Calculated properties

CeYLi$_4$In$_2$ [P4/mmm] / MACE-MPA-0 (machine-learned potential) / Hill shear modulus 33.87 GPa / Hill-averaged Young's modulus 82.03 GPa / single-crystal elastic constant C11 94.83 GPa / single-crystal elastic constant C12 19.22 GPa / single-crystal elastic constant C13 28.31 GPa / single-crystal elastic constant C33 84.08 GPa